Computed values

formula  case  functional  remark  result
amorphous InGaZnO_x (In/Ga/Zn molar ratio 3/1/1)  O atom (neighbours Zn at 1.84 Å (which has 3 O), Zn at 1.89 Å (4 O), In at 2.07 Å (5 O); 2.65 Å from the defect) at an O vacancy (charge 0; the missing O was bonded to 3 In and 1 Zn; nearest metals In at 1.8 Å, In at 2.1 Å, Zn at 2.4 Å, In at 2.4 Å and Ga at 2.9 Å), 1 eV line broadening, absolute energy scale set by the measured peak of ZnO  r2SCAN with half a core hole  such values missed their lab check; a learned potential made the glass  onset energy of the oxygen K-edge NEXAFS spectrum at the 0.25 Mb level 531.37 eV; centre of gravity of the oxygen K-edge X-ray absorption spectrum over 528–548 eV 538.73 eV; E$_{peak}$ (O K-edge XAS, peak 1 of 4) 535.6 eV; E$_{peak}$ (O K-edge XAS, 2nd of 4 peaks) 540.2 eV; O K-edge XAS peak energy E$_{peak}$ (3rd of 4) 542.6 eV; 4th peak energy in O K-XANES (of 4 peaks) 546.4 eV
amorphous InGaZnO_x (In/Ga/Zn molar ratio 1/4/1)  O atom (neighbours Ga at 1.88 Å (which has 5 O), Ga at 1.91 Å (6 O), Ga at 2.02 Å (5 O)), pristine, quenched model 1, 1 eV broadening, energies calibrated against the measured ZnO peak  r2SCAN with half a core hole  such values missed their lab check; a learned potential made the glass  onset energy of the oxygen K-edge NEXAFS spectrum at the 0.25 Mb level 532.43 eV; centre of gravity of the oxygen K-edge X-ray absorption spectrum over 528–548 eV 539.51 eV; E$_{peak}$ (O K-edge XAS, peak 1 of 2) 534.4 eV; E$_{peak}$ (O K-edge XAS, 2nd of 2 peaks) 542.2 eV
amorphous InGaZnO_x (In/Ga/Zn molar ratio 1/3/2)  O atom (of a hydroxyl; neighbours Ga at 1.83 Å (which has 4 O), Zn at 1.92 Å (4 O); H at 0.981 Å; 0.98 Å from the defect) at interstitial H (charge +1; as a hydroxyl; nearest metals Ga at 2.4 Å, Zn at 2.6 Å, Ga at 2.7 Å, Ga at 2.9 Å and Zn at 3.0 Å), 1 eV line broadening, absolute energy scale set by the measured peak of ZnO  LAK with a full core hole on r2SCAN geometries  such values missed their lab check; a learned potential made the glass  onset energy of the oxygen K-edge NEXAFS spectrum at the 0.25 Mb level 534.48 eV; centre of gravity of the oxygen K-edge X-ray absorption spectrum over 528–548 eV 539.75 eV; E$_{peak}$ (O K-edge XAS, peak 1 of 2) 537.4 eV; E$_{peak}$ (O K-edge XAS, 2nd of 2 peaks) 545.7 eV
amorphous InGaZnO_x (In/Ga/Zn molar ratio 2/3/1)  O atom (of a hydroxyl; neighbours Ga at 1.88 Å (which has 4 O), Ga at 1.95 Å (5 O); H at 1.011 Å; 1.01 Å from the defect) at interstitial H (charge +1; as a hydroxyl; nearest metals Ga at 2.3 Å, Ga at 2.5 Å, Ga at 2.5 Å, Ga at 2.9 Å and Zn at 3.0 Å), 1 eV line broadening, absolute energy scale set by the measured peak of ZnO  r2SCAN with half a core hole  such values missed their lab check; a learned potential made the glass; includes a lasting rearrangement of the glass  onset energy of the oxygen K-edge NEXAFS spectrum at the 0.25 Mb level 533.91 eV; centre of gravity of the oxygen K-edge X-ray absorption spectrum over 528–548 eV 540.84 eV; E$_{peak}$ (O K-edge XAS, peak 1 of 3) 536.3 eV; E$_{peak}$ (O K-edge XAS, 2nd of 3 peaks) 539.0 eV; O K-edge XAS peak energy E$_{peak}$ (3rd of 3) 541.7 eV